Relaxed structures from a DFT study of the gas-phase ligand exchange Ti(CH3)Cl3 + SiH3N(CH3)2 → Ti(N(CH3)2)Cl3 + SiH3CH3

They can include metastable forms and fragments. Learned potentials proposed many of the starting structures.

The reactants' complex (3 C, 3 Cl, 12 H, 1 N, 1 Si and 1 Ti atoms, singlet), relaxed in ωB97X-D3(BJ):
21
pbc="F F F"
Ti 1.192 -1.133 0.699
C 2.107 -0.427 -0.992
H 1.516 0.268 -1.599
H 2.371 -1.312 -1.591
H 3.035 0.058 -0.648
Cl 1.51 0.151 2.489
Cl -0.32 -2.738 0.321
Cl 2.881 -2.509 1.1
C -0.154 1.694 0.045
H 0.44 2.006 0.914
H 0.459 1.805 -0.859
H -1.031 2.356 -0.051
N -0.583 0.283 0.217
C -1.556 0.23 1.343
H -2.473 0.793 1.092
H -1.825 -0.812 1.556
H -1.104 0.675 2.238
Si -1.432 -0.277 -1.269
H -0.477 -0.835 -2.245
H -2.052 0.948 -1.844
H -2.504 -1.224 -0.915
